First-principles data

crystal, symmetry, case, functional, result
MgScCu2, Fm-3m, -2% biaxial strain in the (111) plane, HSE06, min. optical phonon freq. at Γ (imag. as negative) 86.15 cm^-1
CsLuSSe, R3m, -, PET-OMAD-S (machine-learned potential), "min. optical phonon freq. at Γ (imag. as negative) 55.69 cm^-1; lattice thermal conductivity at room temperature, averaged over x, y and z 2.536 W/m-K; 300 K lattice thermal conductivity (LTC) transverse to the c axis 2.815 W/m-K; c-axis κ_lat at room temperature 1.979 W/m-K; isotopically pure lattice thermal conductivity κ_pure at room temperature, averaged over x, y and z 2.542 W/m-K"
Ga3Al2P2Sb3, R3m, +4.5% shear strain between [11-20] and [1-100], PET-OMat-S (machine-learned potential), min. optical phonon freq. at Γ (imag. as negative) 33.66 cm^-1
CuPbF6, R-3, -, PET-OMat-S (machine-learned potential), min. optical phonon freq. at Γ (imag. as negative) 74.36 cm^-1
IrPTe, P2_13, -, SOGGA11, min. optical phonon freq. at Γ (imag. as negative) 108.1 cm^-1; average electronic part of the relative permittivity 18.03; orientationally averaged refractive index in the long-wavelength limit 4.246; birefringence n∥ − n⊥ relative to the optic axis 0.000
SrPdNi, Imma, -, SevenNet-0 (machine-learned potential), min. optical phonon freq. at Γ (imag. as negative) 47.12 cm^-1
B2 AuMg, -, "+2.25% biaxial strain in the (001) plane, other dimensions held", HSE06, min. optical phonon freq. at Γ (imag. as negative) 175.2 cm^-1
MnNi5, Cmmm, -, HSE06, min. optical phonon freq. at Γ (imag. as negative) 113.0 cm^-1
NbRh5, Cmmm, -, r2SCAN, min. optical phonon freq. at Γ (imag. as negative) 145.5 cm^-1
NaLuRuH6, F-43m, +6.75% shear strain between [110] and [001], PBEsol, min. optical phonon freq. at Γ (imag. as negative) 126.6 cm^-1; average electronic part of the relative permittivity 5.642; orientationally averaged refractive index in the long-wavelength limit 2.375
Au2Cu2SnSb, I4mm, -, r2SCAN, min. optical phonon freq. at Γ (imag. as negative) 10.38 cm^-1
LiFeF4, I-4, -, r2SCAN, min. optical phonon freq. at Γ (imag. as negative) 15.83 cm^-1